Computed values

Task: estimate the HSE06 on r2SCAN geometries result for an O atom (bonded to 1 In, 2 Ga and 1 Zn; to 1 In and 2 Ga without the defect; 3.40 Å from the defect) at an O vacancy holding one H (charge -1; as H on metal; the missing O was bonded to 1 In, 1 Ga and 2 Zn; nearest metals In at 1.7 Å, Zn at 2.1 Å, Zn at 2.2 Å, Ga at 2.6 Å and Ga at 3.5 Å) in amorphous In-Ga-Zn oxide (In:Ga:Zn = 1:1:2) (remark: such values missed their lab check; a learned potential made the glass; metals trap two of the electrons, and in HSE06 such forms are almost never as stable as charge +1).
Answer: oxygen-17 quadrupolar coupling C_Q 3.13 MHz